DFT results

Bi4MnFe3O12 [Cc] / HSE / calculated band gap: 2.3 eV
tetragonal MgInN [P4/nmm] / r²SCAN / calculated band gap: 0.0 eV
La2MgPtSe5 [P21/c] / r2SCAN+rVV10 / calculated band gap: 0.9 eV
triclinic K₃Mn₅Al₂TiO₁₆ [P1] / HSE / calculated band gap: 2.4 eV
orthorhombic CoInO₃ [Cmcm] / HSE / calculated band gap: 2.3 eV
monoclinic Ag₃CuTeS [P2₁] / HSE06+D3 / calculated band gap: 0.8 eV
hexagonal Cs₃AgO [P6₃/mmc] / r²SCAN / calculated band gap: 1.7 eV
orthorhombic SrO₂ [Immm] / DD-RSH-CAM with spin-orbit coupling / calculated band gap: 6.8 eV